First-principles data

compound  symmetry  case  method  result
Al1 As1 In1 N1  R3m  cell parameters taken from InGaNAs  DFT-PBE  mean distance to the closest neighbouring atom 2.286 angstrom; mean distance d$_{avg}$ of the 3 nearest atoms from the Al site 2.187 angstrom
PbGeCTe  R3m  on the lattice of PbGeCSe  rev-vdW-DF2  mean distance to the closest neighbouring atom 2.258 angstrom; average Te-site bond length (first coordination sphere) 2.705 angstrom
BiSbTe3  -  sheet  DFT-PBEsol  mean distance to the closest neighbouring atom 3.034 angstrom; thickness between the outermost atoms 7.423 angstrom; lattice parameter along the a axis 4.281 angstrom; average Te-site bond length (first coordination sphere) 3.093 angstrom
spinel ZnIn$_2$O$_4$  Fd$\bar{3}$m  +2% strain along the [110] axis, no transverse cell relaxation  DFT-PBEsol  mean distance to the closest neighbouring atom 2.083 angstrom; shortest O–X distance (X in the first shell) 2.034 angstrom; longest O–neighbour distance in the first coordination sphere 2.199 angstrom
LaYTi2O6  P4/mmm  on the lattice of LaYSc2O6  DFT-r2SCAN  mean distance to the closest neighbouring atom 2.166 angstrom; mean distance d$_{avg}$ of the 6 nearest atoms from the Ti site 2.013 angstrom
NiCuAl4  P4/mmm  on the lattice of PtCuAl4  DFT-PBEsol  mean distance to the closest neighbouring atom 2.516 angstrom; mean distance d$_{avg}$ of the 10 nearest atoms from the Ni site 2.576 angstrom
Hf1 O8 Ti3  Cm  shear strain of +3.6% between the [001] and [010] directions  DFT-PBEsol  mean distance to the closest neighbouring atom 1.866 angstrom; shortest Ti–X distance (X in the first shell) 1.761 angstrom; longest Ti–neighbour distance in the first coordination sphere 2.178 angstrom
zinc-blende GaN  -  +2.25% strain along the [111] axis, no transverse cell relaxation  DFT-PBE  mean distance to the closest neighbouring atom 1.980 angstrom; shortest Ga–X distance (X in the first shell) 1.980 angstrom; longest Ga–neighbour distance in the first coordination sphere 2.000 angstrom
HfTi2Se6  -  sheet, on the lattice of HfZr2Se6  DFT-PBEsol  mean distance to the closest neighbouring atom 2.594 angstrom; thickness between the outermost atoms 2.955 angstrom; mean distance d$_{avg}$ of the 6 nearest atoms from the Ti site 2.585 angstrom
Co2 Fe2 Pt1  I4mm  cell parameters taken from Fe$_2$Co$_2$Ni  DFT (LDA)  mean distance to the closest neighbouring atom 2.326 angstrom; mean distance d$_{avg}$ of the 12 nearest atoms from the Pt site 2.488 angstrom
C1 Cd1 O3  Pnma  cell parameters taken from SrCO$_3$  DFT-PBEsol  mean distance to the closest neighbouring atom 1.475 angstrom; mean distance d$_{avg}$ of the 12 nearest atoms from the Cd site 2.715 angstrom
C3 Ta2 Ti1  P$\bar{3}$m1  -2.25% biaxial strain in (11$\bar{2}$0), no Poisson relaxation  DFT-PBE  mean distance to the closest neighbouring atom 2.160 angstrom; shortest C–X distance (X in the first shell) 2.142 angstrom; longest C–neighbour distance in the first coordination sphere 2.214 angstrom